Q: What does HSE06 on r²SCAN geometries give for shear displacement of 1/3[2-1-10] across the (0001) slip plane in SiC (No. 186) (4H, shuffle-set plane, n-type with a carrier concentration of 10×10²⁰ cm⁻³) (remark: not checked against measurements)?
A: The γus (normal and lateral relaxation) is 3687 mJ/m².

Q: What does PBEsol on r²SCAN geometries give for shear displacement of 1/3[-12-10] across the (10-10) slip plane in ZnS (No. 186) (narrowly spaced planes, interplanar spacing 1.10 Å) (remark: not checked against measurements)?
A: The unstable stacking fault energy γ_usf with relaxation only normal to the slip plane is 1229 mJ/m².